At the DFT-r2SCAN level, Al-site Pd at the symmetric tilt grain boundary with (112) boundary plane and [1-10] tilt axis in θ-CuAl2 (Al-site substitution at the loosest site, GB area per solute 0.83 nm²) (remark: not checked against measurements) shows an energy change on moving the solute from a substitutional site in bulk CuAl2 to the segregation site of -0.44 eV.

According to DFT-r2SCAN, Cl replacing Al at the metastable variant of the coincidence interface between θ-CuAl2(001) with Al termination and WC-type TaN(0001) with N termination (Al-site substitutional solute 1.7 Å off the interface plane, 1 solute per 1.08 nm², 3:15 surface-cell ratio, 15° in-plane rotation, TaN under 0.1% and -3.7% strain) (remark: not checked against measurements; an idealized interface, with no sites tried inside the TaN; the clean interface may be only metastable; may depend strongly on the coverage; a lower structure may exist; the solute relaxes over 1 Å off that site) has an energy change on moving the solute from a substitutional site in bulk CuAl2 to the segregation site of -0.62 eV.